DFT results

Q: What does DFT-PBEsol give for chalcopyrite-type CuPN2 (+0.75% strain applied along the [110] axis)?
A: The lowest ω_opt(Γ) (< 0 if imaginary) is 114.9 cm^-1, the directionally averaged lattice thermal conductivity κL at 300 K is 14.71 W/m·K, the basal-plane (⊥ c) lattice thermal conductivity at T = 300 K is 13.87 W/m·K, the c-axis κ_lat at 300 K is 16.39 W/m·K and the isotopically pure lattice thermal conductivity κ_pure at 300 K, averaged over x, y and z is 14.77 W/m·K.